compound & case & theory & remark & activation energy for defect diffusion (charge +2, 100–400 °C) [eV] & log₁₀(D₀ / cm² s⁻¹) for charge state +2, 100–400 °C \\
\hline
O-vacancy defect in low-density a-InGaZnO₄ (4.75 g cm⁻³) & sample #3, 168 atoms & DD-PBE0 + transition-state theory with r2SCAN prefactors & a learned potential made the glass; not checked against measurements & 1.70 & -0.1 \\